Simulation summary

When Sb₂STe₂ in No. 156 (biaxial ε_∥ = -1.2%, (0001) plane) is calculated with PBE+D3(BJ), the a is 4.092 Å, the length of lattice vector c is 29.11 Å, the D_calc is 6.263 g cm⁻³, the average nearest-neighbor distance is 2.907 Å, the minimum first-shell distance around Te is 2.954 Å and the distance from Te to its farthest first-shell neighbor is 3.155 Å.